compound  symmetry  system  functional  r$_{min}$(V–As), charge state q = 0 [Å]  displacement of V from the lattice site in charge state 0 [Å]  r$_{min}$(V–As), charge state q = -1 [Å]  displacement of V from the lattice site in charge state -1 [Å]
ordered In$_{0.75}$Al$_{0.25}$As  P-43m  vanadium incorporated on the indium sublattice, alloy with an ordered atomic arrangement  DD-RSH-CAM  2.51  0.01  2.58  0.16